First-principles data

When solute V atoms in ruthenium silicide RuSi [#221] (rich limits set by the pure elements or spontaneous vacancies, ignoring other compounds) is calculated with PBEsol on r2SCAN geometries (remark: the same calculation in r2SCAN missed its lab check; the lone guest isn't fully relaxed; a moment differs between the k-meshes; this route is in doubt), the equilibrium activation energy of diffusion by Si vacancies, from its most stable site (Ru-rich) is 3.77 eV and the equilibrium activation energy of diffusion by Si vacancies, from its most stable site (Si-rich) is 5.94 eV.

When dissolved Ag in RhSi [Pnma] (rich limits set by the pure elements or spontaneous vacancies, ignoring other compounds) is calculated with r2SCAN meta-GGA (remark: this method missed its lab check), the equilibrium activation energy of diffusion by Si vacancies, from its most stable site (Rh-rich) is 1.74 eV and the equilibrium activation energy of diffusion by Si vacancies, from its most stable site (Si-rich) is 6.25 eV.